Simulation summary

| crystal | symmetry | method | remark | E_form [eV atom⁻¹] |
|---|---|---|---|---|
| C₂₁H₁₂OS₂ | P2/c | PBEsol+D3(BJ) | doubtful: it includes the strain energy of another functional's geometry | 0.03 |
| Ti2Al3InN6 | P1 | DFT-PBEsol | - | -1.11 |
| UNi₂P₂ | P4/nmm | DFT-r2SCAN | - | -0.89 |
| In5GaAlP7 | R3m | DFT-HSE06 | doubtful: it includes the strain energy of another functional's geometry | -0.38 |
| VMoPt₄ | Pmmm | revTPSS | doubtful: it includes the strain energy of another functional's geometry | -0.47 |
| Ba₂Ca₂PBiS | I4mm | DFT-PBEsol | - | -1.28 |
| TlInCdGeSe₄ | I222 | MS2 | doubtful: it includes the strain energy of another functional's geometry | -0.36 |
| Zr₆SiP₂ | P6̄2m | AM05 | doubtful: it includes the strain energy of another functional's geometry | -1.02 |